Computed values

Formula & Case & Method & Remark & Result \\
\hline
amorphous In-Zn oxide (In:Zn = 1:2) & Zn atom (neighbours O at 1.92, 1.99 and 2.00 Å; H at 1.75 Å; nearest metal Zn at 3.02 Å; 1.75 Å from the defect) at an O vacancy holding two H (charge 0; as two H on metals; the missing O was bonded to 1 In and 3 Zn; nearest metals Zn at 1.9 Å, Zn at 2.0 Å, In at 2.1 Å, Zn at 2.7 Å and Zn at 2.9 Å) & LAK on r²SCAN geometries & such values missed their lab check; a learned potential made the glass & nuclear quadrupole coupling constant C_Q of ⁶⁷Zn 18.8 MHz; η$_{Q}$ 0.58 \\
amorphous Ga-Zn oxide (Ga:Zn = 1:5) & Zn atom (bonded to 4 O; 3.99 Å from the defect) at an O vacancy (charge +2; the missing O was bonded to 1 Ga and 2 Zn; nearest metals Zn at 1.8 Å, Zn at 1.8 Å, Ga at 2.9 Å, Zn at 3.1 Å and Zn at 3.5 Å) & HSE06 on r²SCAN geometries & such values missed their lab check; a learned potential made the glass & nuclear quadrupole coupling constant C_Q of ⁶⁷Zn -27.5 MHz \\
In-Ga-Zn oxide (amorphous, 2:1:3 metal atomic ratio) & Zn atom (neighbours O at 1.95, 2.01 and 2.02 Å; H at 1.68 Å; nearest metal Zn at 2.67 Å; 1.68 Å from the defect) at interstitial H (charge -1; as H on metal; nearest metals Zn at 1.7 Å, Zn at 1.9 Å, Zn at 2.5 Å, Zn at 2.8 Å and Zn at 3.1 Å) & r2SCAN & such values missed their lab check; a learned potential made the glass; usually not the lowest form at this charge; includes a lasting rearrangement of the glass & nuclear quadrupole coupling constant C_Q of ⁶⁷Zn 17.2 MHz; η$_{Q}$ 0.54 \\
amorphous Ga-Zn oxide (Ga:Zn = 1:1) & Zn atom (bonded to 4 O at 1.95 to 2.01 Å) (the higher in coupling of 2 such), defect-free, quenched sample 4 & r2SCAN & such values missed their lab check; a learned potential made the glass & nuclear quadrupole coupling constant C_Q of ⁶⁷Zn 19.2 MHz; η$_{Q}$ 0.86 \\
amorphous GaZnO_x (Ga/Zn = 1/2) & Zn atom (neighbours O at 1.92, 1.96 and 2.31 Å; H at 1.62 Å; nearest metal Zn at 2.92 Å; 1.62 Å from the defect) at an O vacancy holding one H (charge -1; as H on metal; the missing O was bonded to 4 Zn; nearest metals Zn at 1.8 Å, Zn at 1.8 Å, Zn at 2.0 Å, Zn at 2.2 Å and Ga at 3.1 Å) & HSE06 on r²SCAN geometries & such values missed their lab check; a learned potential made the glass; it may ionize in a larger cell; metals trap two of the electrons, and in HSE06 such forms are almost never as stable as charge +1 & nuclear quadrupole coupling constant C_Q of ⁶⁷Zn 37.0 MHz; η$_{Q}$ 0.66 \\
amorphous InZnO_x (In/Zn = 1/3) & Zn atom (bonded to 4 O; 2.51 Å from the defect) at an O vacancy holding one H (charge +1; as H on metal; the missing O was bonded to 1 In and 3 Zn; nearest metals Zn at 1.8 Å, In at 2.1 Å, Zn at 2.5 Å, Zn at 2.6 Å and Zn at 2.9 Å) & LAK on r²SCAN geometries & such values missed their lab check; a learned potential made the glass; the sign means little, as η is near 1 & nuclear quadrupole coupling constant C_Q of ⁶⁷Zn 26.9 MHz \\
In-Ga-Zn oxide (amorphous, 1:3:6 metal atomic ratio) & Zn atom (bonded to 4 O; 3.52 Å from the defect) at interstitial H (charge +1; as a hydroxyl; nearest metals Zn at 2.2 Å, Zn at 2.4 Å, Ga at 2.4 Å, In at 2.7 Å and Zn at 2.8 Å) & HSE06 on r²SCAN geometries & such values missed their lab check; a learned potential made the glass & nuclear quadrupole coupling constant C_Q of ⁶⁷Zn -31.6 MHz \\